We ran transition-state theory on r2SCAN+rVV10 (no better than guessing on published processes) on the initial uptake of (cyclopentadienyl)tris(dimethylamido)hafnium after the inhibitor pyrrole (100 Pa; a full layer wherever it stays) on bare W(110) versus amorphous SiO2 with 4.1 OH per nm² (precursor at 10 Pa) (remark: this method missed its lab check on sticking probabilities; first steps on ideal surfaces, not a film's selectivity; one patch of a glass that a learned potential made; the slab has a lower form; this approach missed its lab check on selectivity; uptake on SiO2 is rough; uptake on W(110) is rough) and found that its log10 of the ratio of the uptake rate on W(110) to that on SiO<sub>2</sub> at 150 °C is -16.6, its log10 of the ratio of the uptake rate on W(110) to that on SiO<sub>2</sub> at 250 °C is -15.6 and its log10 of the ratio of the uptake rate on W(110) to that on SiO<sub>2</sub> at 350 °C is -14.8. We ran HSE06 hybrid DFT on Cr on Ba's site in tetragonal BaTiO3 [P4mm] (remark: the perfect host is probably unstable at 0 K; a further charge may be stable; this method missed its lab check) and found that its q<sub>min</sub> (lowest stable charge state) is 0.00 e. When CH<sub>3</sub>C(CH)CH<sub>2</sub>* on Al-terminated Al<sub>3</sub>Ta(110) is calculated with RPBE//rev-vdW-DF2 (remark: the same calculation in rev-vdW-DF2 missed its lab check), the formation energy w.r.t. CH<sub>4</sub>(g) + H<sub>2</sub>(g) is 4.87 eV. We ran r2SCAN meta-GGA on P at a vacancy trap on the Ru sublattice of AlRu [Pm-3m] (P coordinated by 7 Ru and 4 Al, one Al displaced from its lattice site onto the Ru sublattice) (remark: rough, from a coarse k-mesh) and found that its V<sub>rel</sub> is 0.5 Å^3. When an O atom (bonded to 3 Ga and 1 Zn; to 3 Ga without the defect; 3.91 Å from the defect) at an O vacancy (charge +2; the missing O was bonded to 1 Ga and 3 Zn; nearest metals Ga at 2.1 Å, Zn at 2.4 Å, Zn at 2.4 Å, Zn at 2.6 Å and Zn at 2.9 Å) in amorphous indium gallium zinc oxide with an atomic ratio of In:Ga:Zn = 1:3:6 is calculated with r2SCAN meta-GGA (remark: such values missed their lab check; a learned potential made the glass; includes a lasting rearrangement of the glass), the ¹⁷O quadrupole coupling constant (C_Q) is 2.92 MHz and the quadrupole asymmetry parameter η is 0.26. We ran TASK on r2SCAN+rVV10 geometries on a shorted capacitor of polar (Pca21) ZrO2 (111) between N-ended WN(0001) electrodes (6 cation planes thick, NiAs-type WN strained to fit the film, abrupt single-domain model, polarization counted from cubic fluorite) (remark: the same calculation in r2SCAN+rVV10 missed its lab check; an electrode reconstructed; includes any change in the interface's bonding) and found that its ΔΦ<sub>B</sub> for electrons (P away from electrode − P toward electrode) is 1.05 eV. When the second transition state in the aqueous cleavage of the Ge-Ge bond of Ge(GeH3)(SiH3)(OH)-GeH3 (a cluster model of SiGe) by F⁻ (3 further explicit waters, etchant at 1 mol/L, direct path with no adduct; at this point: H transfer) is calculated with B3LYP-D4/C-PCM, the length of the Ge–Ge bond to the leaving group is 4.121 Å and the magnitude of the unstable-mode frequency is 1394 cm-1. When a C atom (bonded to 2 H, O and C; one of 5 alike) of intact adsorbed Ta(OEt)5 on (101)-oriented α-cristobalite SiO<sub>2</sub> with a single-silanol surface concentration of 4.9 × 10¹⁴ cm⁻² (θ = 0.61 nm⁻²) is calculated with PBEsol ΔSCF on r2SCAN+rVV10 geometries (remark: not checked against measurements), the core-level C 1s binding-energy shift (relative to C bonded to 2 H, O and C in gaseous Ta(OEt)5) is -0.36 eV. When a top Zn atom (originally bonded to 5 F) carrying 1 NMe2 (the surface has 1 F fewer) on ZnF2(110) (1.65 nm² cell) is calculated with r2SCAN+rVV10, the Bader charge of the Zn atom is 1.39 e, the total ligand charge from Bader analysis is -0.40 e, the displacement of the Zn atom away from the surface is 0.09 Å, the shortest bond length between the Zn atom and the surface is 1.99 Å and the number of remaining Zn–surface bonds is 4. When an O atom (bonded to 3 In and 1 Ga; 3.78 Å from the defect) at an O vacancy holding one H (charge -1; as H on metal; the missing O was bonded to 2 In and 1 Zn; nearest metals In at 1.6 Å, In at 2.1 Å, In at 2.2 Å, Zn at 2.6 Å and Zn at 3.1 Å) in amorphous indium gallium zinc oxide with an atomic ratio of In:Ga:Zn = 3:1:1 is calculated with HSE06 on r2SCAN geometries (remark: such values missed their lab check; a learned potential made the glass; it may ionize in a larger cell; metals trap two of the electrons, and in HSE06 such forms are almost never as stable as charge +1; the sign means little, as η is near 1), the ¹⁷O quadrupole coupling constant (C_Q) is -2.69 MHz. We ran LAK on r2SCAN geometries on a Zn atom (bonded to 3 O; 3.89 Å from the defect) at an O vacancy holding one H (charge +1; as H on metal; the missing O was bonded to 4 Zn; nearest metals Zn at 1.7 Å, Zn at 2.1 Å, Zn at 2.7 Å, Zn at 2.7 Å and Ga at 3.2 Å) in amorphous Ga-Zn mixed oxide with a molar Ga-to-Zn ratio of 1:5 (remark: such values missed their lab check; a learned potential made the glass) and found that its ⁶⁷Zn quadrupolar coupling constant C_Q is 52.7 MHz. We ran HSE06 hybrid DFT on B on Si's site next to interstitial Cr in diamond cubic Si [Fd-3m] (in its lowest form at each charge) and found that its ε(+1/0) − E<sub>VBM</sub> at ΔV/V = -1.5% (hydrostatic) is 0.088 eV, its ε(+1/0) − E<sub>VBM</sub> at ΔV/V = +1.5% (hydrostatic) is 0.093 eV, its ε(+1/0) − E<sub>VBM</sub> at -2% (001) biaxial strain, lowest-energy orientation is 0.064 eV, its defect level E(+1/0) − E<sub>v</sub> in the most stable orientation, uniaxially stressed along [110] to -1% strain is 0.034 eV and its defect level E(+1/0) − E<sub>v</sub> in the most stable orientation, uniaxially stressed along [110] to +1% strain is 0.071 eV.